DFT results

[ωB97X-D3(BJ)] transition state of the gas-phase abstraction Al(CH3CH(CH3)O)(CH3)2 + CF3 → Al(CH3C(CH3)O)(CH3)2 + CHF3, along the doublet reaction coordinate: magnitude of the imaginary wavenumber = 494 1/cm, d(Al–F) of the additional bond between the reactants = 2.35 Å, bond order (Mayer) of the additional Al···F bonding interaction between the reactants = 0.14, net Hirshfeld charge on the first reactant moiety = -0.05 e, integrated spin density on the atoms of reactant 1 = 0.36
[HSE06] O vacancy with 2 N in place of 2 O beside it near the interface of orthorhombic Hf0.5Zr0.5O2(100) on amorphous SiO2, located 0.3 Å inside the orthorhombic Hf0.5Zr0.5O2 layer from interface 1 (remark: one site in one model): net spin moment of the cell at charge -1 = 1 μ_B, largest atomic Hirshfeld spin population, on Zr, charge state -1 = 0.46 μ_B